Calculated properties

Formula; Space group; Method; Interband contribution to ε2 at 3 eV; Interband contribution to ε2 at 5 eV
ScLaTe2; R-3m; r2SCAN+rVV10; 3.9; 8.5